{"formula": "MoOCl4 adsorbed on amorphous SiO2 with 4.1 OH per nm²", "case": "coverage 0.69 per nm², intact", "xc": "r2SCAN+rVV10", "remark": "one small patch, and a learned potential made the glass; the surface is metastable, as it has a lower form", "d_min(Mo_ads-O_surf) [Å]": 2.42, "shortest H-bond distance r(H···Cl), surface O-H donor [Å]": 2.36, "largest adsorption-induced change in Mo-Cl bond length [Å]": 0.100, "largest adsorption-induced change in Mo-O bond length [Å]": 0.001}